{"formula": "clean GaAs(001)-β2(2×4)", "case": "reaction PH2C(CH3)3(g) → PHC(CH3)3* + H* (dissociative adsorption; PHC(CH3)3 goes to the Ga atom and H to the As atom) at a threefold atom at the trench's edge and the dimer atom that it bears (bare Ga and bare As), 2.55 nm² cell", "xc": "HSE06-D3(BJ)//r²SCAN+rVV10", "remark": "not checked against measurements", "energy of adsorption before reaction, with negative values for bound states [eV]": -1.60, "ΔE_rxn from the separated reactants to the product [eV]": -0.93}